{"compound": "monoclinic In2Ga2AlP5", "space_group": "Cm", "system": "Ru substituting for Ga (site 1 of 2), substituted fraction x = 1/6", "method": "r2SCAN0", "remark": "doubtful: the k-points may have missed a band edge, or a crossing of bands", "calculated ε(lowest unoccupied) − ε(highest occupied) [eV]": 0.000}
{"compound": "orthorhombic ScNbSi2", "space_group": "Pmn21", "system": "Ti substituting for Nb, (010) biaxial strain ε∥ = -2.4% (ordered-cell indexing), 12.5% Ti", "method": "PBEsol", "calculated ε(lowest unoccupied) − ε(highest occupied) [eV]": 0.000}
{"compound": "orthorhombic SiGe", "space_group": "Cmc21", "system": "neutral interstitial Li atom, 32-atom supercell at +2.4% (10-10) epitaxial strain", "method": "PBEsol", "calculated ε(lowest unoccupied) − ε(highest occupied) [eV]": 0.000}
{"compound": "tetragonal tungstia", "space_group": "P4/nmm", "system": "Nb substituting for W, dopant: Nb, 12.5%", "method": "PBEsol", "calculated ε(lowest unoccupied) − ε(highest occupied) [eV]": 0.000}
{"compound": "monoclinic Cd3Ga2O6", "space_group": "Cm", "method": "PBEsol", "calculated ε(lowest unoccupied) − ε(highest occupied) [eV]": 0.000}
{"compound": "wurtzite indium monophosphide", "system": "neutral P antisite on the In site, 36 atoms per supercell", "method": "revPBE", "calculated ε(lowest unoccupied) − ε(highest occupied) [eV]": 0.000}
{"compound": "orthorhombic HfPtSi", "space_group": "Pnma", "system": "Ti substituting for Hf, substituted fraction x = 1/8", "method": "LDA", "calculated ε(lowest unoccupied) − ε(highest occupied) [eV]": 0.000}
{"compound": "trigonal Mg4STe3", "space_group": "P3m1", "system": "Sb substituting for Te (site 2 of 3), substituted fraction x = 1/12", "method": "HSE06", "calculated ε(lowest unoccupied) − ε(highest occupied) [eV]": 0.000}
{"compound": "orthorhombic NaCdSb", "space_group": "Pnma", "system": "Te substituting for Sb, dopant: Te, 25%", "method": "PBEsol", "calculated ε(lowest unoccupied) − ε(highest occupied) [eV]": 0.000}
{"compound": "trigonal Zn2SSe", "space_group": "P3m1", "system": "Sb substituting for Se (site 2 of 4), dopant: Sb, 25%", "method": "r2SCAN", "calculated ε(lowest unoccupied) − ε(highest occupied) [eV]": 0.000}
{"compound": "rhombohedral HfZrNi2Sn2", "space_group": "R3m", "system": "neutral Ni antisite on the Sn site (site 1 of 2), 24 atoms per supercell", "method": "PBE", "calculated ε(lowest unoccupied) − ε(highest occupied) [eV]": 0.000}
{"compound": "CdHgSe2", "space_group": "P3m1", "system": "In substituting for Hg, 11.1% In", "method": "PBE", "calculated ε(lowest unoccupied) − ε(highest occupied) [eV]": 0.000}
{"compound": "triclinic Cd3HgZnSe5", "space_group": "P1", "system": "Bi substituting for Se (site 4 of 6), substituted fraction x = 1/20", "method": "r2SCAN", "calculated ε(lowest unoccupied) − ε(highest occupied) [eV]": 0.000}
{"compound": "tetragonal KAuF4 (potassium tetrafluoroaurate(III))", "space_group": "I4/mcm", "system": "neutral Au antisite on the K site, 24 atoms per supercell", "method": "PBE+D3(BJ)", "calculated ε(lowest unoccupied) − ε(highest occupied) [eV]": 1.053}
{"compound": "24R-carborundum", "space_group": "R3m", "system": "In substituting for Si (site 7 of 8), dopant: In, 4.17%", "method": "PBE", "calculated ε(lowest unoccupied) − ε(highest occupied) [eV]": 0.000}
{"compound": "trigonal Ga3AlN2P2", "space_group": "P3m1", "system": "S substituting for N (next to 1 Al and 3 Ga), dopant: S, 25%", "method": "PBE", "calculated ε(lowest unoccupied) − ε(highest occupied) [eV]": 0.000}